DFT results

According to r2SCAN+rVV10, C14H10Br2CuN4 (P21/c) has a ⟨V_Bader⟩(Cu) of 11.6 Å^3, a ⟨V_Bader⟩(C) of 10.4 Å^3, a ⟨V_Bader⟩(N) of 13.3 Å^3, a ⟨V_Bader⟩(H) of 5.8 Å^3 and a ⟨V_Bader⟩(Br) of 33.8 Å^3.